According to DFT-LDA, the (10-10) surface of La3Rh2NiSn3 (space group P-62m) (6.5 Å film) has a work function Φ of 2.76 eV. According to r2SCAN meta-GGA, CoNiW2P4(10-10) (space group P-3m1) (8.6-Å-thick slab) has a work function Φ of 5.06 eV. At the r2SCAN meta-GGA level, HfZr2NbN4(110) (space group P4/mmm) (9.0-Å-thick slab) shows a work function Φ of 2.27 eV. According to optB88-vdW, PdPt3Ge2(010) (space group Pmc2_1) (15.2-Å-thick slab) has a work function Φ of 4.97 eV. According to HSE06 hybrid DFT, Nb4Mo(110) (space group I4/m) (20.6-Å-thick slab) has a work function Φ of 3.67 eV. According to GGA-PBEsol, the (101) surface of Ba4SnP (space group P4/mmm) (9.1 Å film) has a work function Φ of 1.77 eV. According to r2SCAN meta-GGA, Co2Ag3Al3(010) (space group Cm) (7.2-Å-thick slab) (remark: doubtful) has a work function Φ of 4.02 eV. According to r2SCAN+D3(BJ)+SOC, D024 ZrPt3(0001) (space group P6_3/mmc) (6.9-Å-thick slab) has a work function Φ of 5.03 eV. At the MS-PBEl level, the (001) surface of Ti3Cr2N5 (space group Immm) (21.9 Å film) shows a work function Φ of 3.06 eV. According to HSE06 hybrid DFT, a (100) film of RhNi3 (approximately 8 Å in thickness, {0001}-oriented in the parent hexagonal frame, iron in place of the outermost nickel) has a work function Φ of 5.02 eV. According to GGA-PBEsol, Y4Ir2Pd(0001) (space group R-3m) (15.6-Å-thick slab) has a work function Φ of 2.57 eV. At the r2SCAN meta-GGA level, Nb5Se4(101) (space group I4/m) (6.4-Å-thick slab) shows a work function Φ of 3.84 eV.